Computed values

At the r²SCAN level, Ga3Al2 (space group Fdd2) shows a V_zz(Al) of -0.84 ×10²¹ V/m², an electric field gradient asymmetry η at the aluminum nucleus of 0.86, an Al quadrupolar coupling constant C_Q (absolute value) of 2.97 MHz and a maximum aluminum nuclear quadrupole resonance (NQR) frequency of 0.805 MHz. At the r²SCAN level, InNi6Ta (space group No. 123) shows an elastic constant C11 of 301 GPa, an elastic constant C12 of 159 GPa, an elastic constant C13 of 156 GPa, an elastic constant C33 of 290 GPa, an elastic constant C44 of 124 GPa and an elastic constant C66 of 132 GPa. At the r²SCAN level, CoGa3 (space group No. 62) shows an average net Bader charge per Co atom of -0.58 e and an average net Bader charge per Ga atom of 0.19 e. At the r²SCAN level, ScNiRu2B (space group P4/mmm) shows a Sc 3d contribution to N(E_F) in states per eV per Sc atom of 0.073, a Ni 3d contribution to N(E_F) in states per eV per Ni atom of 0.62, a Ru 4d contribution to N(E_F) in states per eV per Ru atom of 1.00 and a B 2p contribution to N(E_F) in states per eV per B atom of 0.034. According to r²SCAN, Cu4Ge4Sc2Y (space group No. 71) has a ΔE_f of -0.65 eV atom⁻¹. According to r²SCAN, GePd4Sb3Sr2 (space group No. 115) has a σ_abs/V for a small spherical nanoparticle in water at λ = 400–700 nm of 33 μm²/μm³ and a σ_abs/V for a small spherical nanoparticle in water at λ = 700–1350 nm of 6.0 μm²/μm³. At the r²SCAN level, Hf6NS (space group No. 148) shows an average interband contribution to Im(ε) in the 800–2500 nm range of 31. At the r2SCAN+rVV10 level, Br3Cl4Cs3Ge2 (space group No. 44) shows a hole effective mass along the a axis of 0.10 mₑ and a m_h* along c of 0.28 mₑ.